Calculated properties

Task: estimate the HSE06 + one-dimensional multiphonon theory result for a Sn atom occupying a Hf lattice site ($\mathrm{Sn_{Hf}}$) in baddeleyite-type hafnium oxide (spin magnetic moments of 1 and 0 μB in charge states -1 and -2, respectively) (remark: one charge is never the lowest (negative U); such values missed their lab check badly, and real capture can be far faster).
Answer: direct multiphonon-emission cross section for conduction-band electron capture at 300 K, q = -1 1.6e-16 cm², direct multiphonon-emission cross section for conduction-band electron capture at 150 K, q = -1 3.7e-17 cm², direct multiphonon-emission cross section for conduction-band electron capture at 450 K, q = -1 3e-16 cm², electron trapping coefficient at 300 K via direct multiphonon emission, trap charge state -1 prior to capture 1.5e-09 cm³/s and apparent activation energy for thermally activated electron capture, from σ$_{n}$(T) near 300 K, capture at charge -1 0.05 eV

Task: estimate the DD-r²SCAN + one-dimensional multiphonon theory with HSE06 coupling result for an Ag atom occupying a Ga lattice site ($\mathrm{Ag_{Ga}}$) in monoclinic IGZO (InGaZnO$_{4}$) (P2/m, no. 10) (ordered cations, spin moment of 0 μB in the 0 charge state and 1 μB in the -1 charge state) (remark: other routes probably dominate; such values missed their lab check badly, and real capture can be far faster).
Answer: direct multiphonon hole capture cross-section at 300 K, charge state -1 1.4e-19 cm²

Task: estimate the DD-r²SCAN + one-dimensional multiphonon theory with HSE06 coupling result for a defect pair of a N vacancy and Si on the N site ($\mathrm{V_{N}}$–$\mathrm{Si_{N}}$) in beta-silicon nitride (at N sites with 3 Si neighbors (average 1.73 Å) and 3 Si neighbors (average 1.74 Å), spin moment 0 μB in the +2 charge state and 1 μB in the +1 charge state, with the +2 charge state in a metastable structure) (remark: from an extrapolated curve; depends on where the coupling is taken; such values missed their lab check badly, and real capture can be far faster).
Answer: direct multiphonon hole capture cross-section at 300 K, charge state +1 1.3e-20 cm²

Task: estimate the r²SCAN + one-dimensional multiphonon theory with HSE06 coupling result for a defect pair of the H interstitial and a N vacancy ($\mathrm{H_{i}}$–$\mathrm{V_{N}}$) in wurtzite gallium nitride (P6$_{3}$mc, no. 186) (spin magnetic moments of 1 and 0 μB in charge states +1 and 0, respectively) (remark: one charge is never the lowest (negative U); near or past the s-wave limit, so it only shows fast capture; such values missed their lab check badly, and real capture can be far faster).
Answer: direct multiphonon-emission cross section for conduction-band electron capture at 300 K, q = +1 5.4e-13 cm²

Q: What does HISS + one-dimensional multiphonon theory with HSE06 coupling give for an O interstitial ($\mathrm{O_{i}}$) in alpha-quartz silica (net spin moment: 1 μB for charge -1, 0 μB for charge -2, metastable defect configuration for charge -2) (remark: the repulsion is overstated; depends on where the coupling is taken; such values missed their lab check badly, and real capture can be far faster)?
A: The direct multiphonon-emission cross section for conduction-band electron capture at 300 K, q = -1 is 4.6e-21 cm².

Q: What does HISS + one-dimensional multiphonon theory with HSE06 coupling give for the As interstitial ($\mathrm{As_{i}}$) in diamond cubic silicon (spin magnetic moments of 0 and 1 μB in charge states +1 and 0, respectively) (remark: one vibration describes it poorly; such values missed their lab check badly, and real capture can be far faster)?
A: The direct multiphonon hole capture cross-section at 300 K, charge state 0 is 1.5e-17 cm².

Q: What does r²SCAN + one-dimensional multiphonon theory with HSE06 coupling give for a B atom occupying a C lattice site ($\mathrm{B_{C}}$) in 4H-silicon carbide (quasi-cubic C site, spin moment 2 μB in charge state +1 and 1 μB in charge state 0) (remark: the carrier changes its orbital on the way; one charge would lose its carrier to a band; such values missed their lab check badly, and real capture can be far faster)?
A: The direct multiphonon hole capture cross-section at 300 K, charge state 0 is 8.1e-17 cm².